PET-MAD corrected by r2SCAN, by classical dynamics at 300 K gives TaVO₅ (space group #85) (temperature: 1200) a linear thermal expansivity at 300 K by molecular dynamics using an interatomic potential corrected by density functional theory of 0.7 ppm/°C.
PET-OMat corrected by r2SCAN, by classical dynamics at 300 K gives NdCuW₂O₈ (space group #2) a linear thermal expansivity at 300 K by molecular dynamics using an interatomic potential corrected by density functional theory of 6.3 ppm/°C.
PET-MAD corrected by r2SCAN, by classical dynamics at 300 K predicts that LuCuW2O8 (space group P-1) (temperature: 1200) has a linear thermal expansivity at 300 K by molecular dynamics using an interatomic potential corrected by density functional theory of 2.2 ppm/°C.
PET-MAD corrected by r2SCAN+U, by classical dynamics at 300 K gives Co2V4O13 (space group C2/m) (temperature: 1200) a linear thermal expansivity at 300 K by molecular dynamics using an interatomic potential corrected by density functional theory of 4.8 ppm/°C.
PET-OMat corrected by r2SCAN, by classical dynamics at 300 K predicts that zircon terbium orthovanadate has a linear thermal expansivity at 300 K by molecular dynamics using an interatomic potential corrected by density functional theory of 5.9 ppm/°C.